Formula; Space group; System; Method; Lattice parameter a [Å]; Average nearest-neighbor distance at the 4-coordinate dopant site [Å]; per-atom volume change ΔV/V0 [%]
beta-HgS; F-43m; N substituting for S, 1 in 16; r²SCAN; 5.871; 2.186; -2.887